Within r²SCAN on r²SCAN+rVV10 geometries, a free-standing (-111) slab of monoclinic (P21/c) ZrO2 with 6 cation layers (2×1 in-plane supercell, bare slab, 2 La replacing Zr plus 1 O vacancy in a 89 Å² cell, dopants in the film's middle layers) (remark: not checked against measurements) is found to have a reaction energy for La doping that consumes hexagonal La2O3 and yields monoclinic ZrO2 of 1.032 eV per La and a magnitude of the doping-induced change in the vacuum-level step of 0.33 eV.